DFT results

Q: What does DFT-r2SCAN give for Ru substituting for Ir in RbIrTe2 in R-3m (1 in 7)?
A: The total magnetic moment per cell is 0.952 Bohr magnetons and the maximum atom-resolved spin moment is 0.646 Bohr magnetons.

Q: What does DFT-HSE06 give for the neutral zirconium vacancy in Zr6Ti12O in R-3m, No. 166 (relative to the pure elements, supercell of 38 atoms) (remark: doubtful: it includes the strain energy of another functional's geometry)?
A: The energy of formation is 2.65 eV.

Task: estimate the PET-OMat-S (machine-learned potential) result for substitutional boron on the carbon site in Fe2CoGaC in P2/m, No. 10 (sublattice concentration 1/6).
Answer: substitution energy 0.12 eV

Q: What does DFT-HSE06 give for HfMo2Ti2S5Se5 in Cm, No. 8?
A: The theoretical E_gap is 0.00 eV.

Q: What does DFT (LDA) give for neutral hydrogen in an interstitial position in CsNa2P in Pmmn, No. 59 (calculated in a cell of 32 atoms)?
A: The theoretical HOMO-LUMO gap is 0.000 eV.

Task: estimate the TM result for a (100) slab of WPd3 in I4/mmm, No. 139 (film thickness 3.8 Å).
Answer: electron work function 5.09 eV

Task: estimate the DFT-r2SCAN result for La5InTe4 in I4/m, No. 87.
Answer: average DOS within approximately ±0.4 eV of the Fermi level 0.494 states/eV per atom

Q: What does r2SCAN+D3(BJ) give for Mo2VReS8 in Imm2, No. 44?
A: The harmonic mean of the directional hole effective masses is 0.837 m_0.

Task: estimate the r2SCAN+D3(BJ) result for the neutral barium vacancy in BaSeS in Cmcm, No. 63 (calculated in a cell of 30 atoms).
Answer: theoretical widest band gap in the vicinity of the Fermi level 1.277 eV and theoretical HOMO-LUMO gap 0.000 eV

Q: What does DFT-PBEsol give for a (010) slab of PtAu5 in Cmmm, No. 65 (film thickness 6.0 Å)?
A: The electron work function is 5.28 eV.

Task: estimate the DFT-r2SCAN result for the (110) surface of Ti2TaBi in P4/mmm (7.4 Å film).
Answer: electron work function 4.20 eV

Q: What does DFT-PBEsol give for neutral oxygen in an interstitial position in IrAgCu2Al4 in P3m1, No. 156 (calculated in a cell of 32 atoms)?
A: The average DOS within approximately ±0.4 eV of the Fermi level is 0.268 states/eV per atom.